Simulation summary

r²SCAN run on Ti3ZnC2 MAX phase finished: mean atoms-in-molecules (AIM) basin volume for Ti = 9.3 Å^3, mean atoms-in-molecules (AIM) basin volume for Zn = 21.8 Å^3, mean atoms-in-molecules (AIM) basin volume for C = 12.8 Å^3